At the ωB97M-V//PBE0-D3(BJ) level, the gas-phase reaction BaH2 → BaH + H (remark: not checked against measurements) shows a BDE_298 of 251.7 kJ mol⁻¹, a Gibbs energy change on reaction at 298 K and 1 bar of 224 kJ mol⁻¹, a Gibbs energy change on reaction at 500 K and 1 bar of 205 kJ mol⁻¹ and a Gibbs energy change on reaction at 700 K and 1 bar of 185 kJ mol⁻¹.
According to PBEsol on r2SCAN+rVV10 geometries, a t-ZrO2 (112) slab in vacuum (P42/nmc, 8 cation layers) (indexing cell 3.6 × 3.6 × 5.2 Å, biaxial strain: -3%, adsorbates: none) (remark: not checked against measurements; it may have no barrier to the lower form; only metastable) has an E_surf (mean of both faces, relative to the equally strained crystal) of 1.51 J m⁻², a relative energy (unstrained monoclinic P21/c bulk taken as zero) of 537.8 meV per cation and an absolute value of the vacuum-level discontinuity across the film of 0.00 eV.
At the PBEsol + Boltzmann transport with a constant mean free path level, ZrRe2 in P63/mmc (r2SCAN structure) (remark: the same calculation in r2SCAN missed its lab check) shows a n_H(295 K) from the magnitude of the mean Hall coefficient of 9.17 ×10²² cm⁻³ and a μ_Hall/ℓ (T = 295 K, MFP ℓ in nm) of 0.592 cm2/V·s.
According to DD-PBE0, V_O in a-In-Ga-Zn-O (In:Ga:Zn = 4:1:1) (model 2 (174 atoms/cell)) (remark: a learned potential made the glass; not checked against measurements; the highest saddle's energy is only estimated; corrected for the glass's own relaxation) has a long-range migration barrier from the lowest-energy site, charge state +2 of 1.54 eV.
According to r2SCAN+rVV10, antipolar orthorhombic (Pbca) Hf0.5Zr0.5O2 doped with 6.25 cat.% Gd, charge-compensated by oxygen vacancies on 1.56% of the O sites (epitaxially strained to the (001) plane of the polar phase at -3% biaxial strain, in its own lowest-energy orientation, single Hf15Zr15Gd2O63 SQS) (remark: not checked against measurements) has an energy difference from the polar Pca2_1 film, E − E_film(Pca2_1) of -85.1 meV per formula unit.
According to r2SCAN+rVV10, the band of the bend of OH bonded to Hf and Si (one mode per cell) at the reacting site before the step O-HfCl3* + H2S → O-HfCl2(SH)* + HCl (earlier: HfCl4 binds at O-H and loses Cl as HCl) on α-cristobalite SiO2(101) with 4.9 single silanols per nm² (1.6 nm² cell) (remark: such values missed their lab check in r2SCAN+rVV10) has a harmonic vibrational wavenumber ν̃ of 1131 cm⁻¹ and a harmonic band position after H → D exchange of 869 cm⁻¹.
According to r2SCAN-D4//ωB97X-D3(BJ), the loss of CO from Mo(C2H4)(CO) to give Mo(C2H4) in the gas phase (remark: not checked against measurements; a ground state's spin is unsure) has a bond strength (BDE, 0 K) of 1.46 eV.
According to RPBE, C substituting for Si at the (114)[1-10] symmetric tilt grain boundary in C11b WSi2 (one solute atom per 0.82 nm²) (remark: not checked against measurements) has an E_seg,min (from a substitutional site in bulk WSi2, negative if bound) of -2.39 eV.
At the LAK + a wind-force scattering model level, a single Al self-diffusion hop by the vacancy mechanism in Al8Mo3 in C2/m, no. 12 (initial site Al 4i (NN: Al, 2.65 Å), final site Al 4i (NN: Al, 2.68 Å), 2.69 Å apart, fractional Δr = (0.04, -0.5, -0.19), unit cell with β = 101°) (remark: the same calculation in r2SCAN missed its lab check; the scattering model may not suit this case; may be far off, as the crystal has few carriers; the calculated sign isn't robust; its sign is often wrong in transition metals) shows a K (= Z*_w·ρ, j ∥ jump direction, negative along the electron flow) of -1183 uOhm cm.
According to rev-vdW-DF2, Ta(NH2)Cp adsorbed on N-terminated ε-TaN(10-11) (remark: this method missed its lab check) has a formation energy w.r.t. Ta(s) + CH4(g) + NH3(g) + H2(g) of 2.38 eV.
According to ωB97X-D3(BJ), vapor-phase CH3OH addition to MoOCl4 producing Mo(CH3O)(OH)Cl4 has a q(Mo) (Hirshfeld, reactant 1) of 0.82 e, a length of the reacting H–O bond in the second reactant of 0.96 Å and a Mayer bond order in reactant 2 of the H–O bond involved in the reaction of 0.98.
At the PBE0-D3(BJ)//ωB97X-D3(BJ) level, the gas-phase ion-pair formation e⁻ + GeClBr3 → GeBr3⁺ + Cl⁻ + e⁻ (remark: not checked against measurements) shows a thermodynamic threshold energy at 0 K of 8.20 eV.
According to B3LYP-D4/C-PCM, the first intermediate in the aqueous cleavage of the Si-O bond of Si(OSiH3)2F-OSiH3 (a cluster model of SiO2) by water (helped by H3PO4) (3 further explicit waters, etchant at 1 mol/L, associative path; at this point: adduct) has a d(Si–O) for the bond to the leaving group of 1.665 Å.
According to r2SCAN+rVV10, a free-standing (0001) film of 5 cation layers cut from layered hexagonal (P63/mmc) GaN (hkl relative to a 3.3 Å × 3.3 Å × 4.7 Å cell, unpassivated) (remark: not checked against measurements; rough) has a triplet–singlet energy difference (positive when the singlet is lower) of 4.0 eV.
At the transition-state theory on HSE06-D3(BJ)//r2SCAN+rVV10 level, the reaction O-H* + MoCl5 → O-MoCl4* + HCl at a full inhibitor layer of butylphosphonic acid (bound by BuPO3H2 + OH* → PC4H10O3* + H2O; 3.3 per nm²), less one molecule per cell, on amorphous HfO2 with 6.7 OH per nm² (1.19 nm² cell, gas at 10 Pa) (remark: not checked against measurements; a product has no bond to the surface, and might desorb; from a constrained structure, not a true saddle; one patch of a glass that a learned potential made; with estimated vibrations) shows a log10 of the rate constant of the reverse reaction in s⁻¹ at 400 °C of 5.7.
According to r²SCAN, an O atom (bonded to 3 Ga; 2.16 Å from the defect) at an O vacancy holding one H (charge +1; as H on metal; the missing O was bonded to 3 Ga; nearest metals Ga at 1.8 Å, Ga at 2.0 Å, Ga at 2.3 Å, Ga at 3.1 Å and Ga at 3.2 Å) in Ga2O3 in the amorphous phase (remark: such values missed their lab check; a learned potential made the glass) has an oxygen-17 quadrupolar coupling C_Q of 5.15 MHz and an electric-field-gradient (EFG) asymmetry η of 0.21.